DFT results

CaCu2O4 (I41/a), Sr substituting for Ca, 1 in 4 by HSEsol → calculated widest gap near the Fermi level 2.139 eV, calculated gap between filled and empty levels 2.139 eV
Cs2Y2S3Te (P3m1, no. 156), (11-20) surface, 6.2 Å film by HISS+SOC → calculated band gap 2.55 eV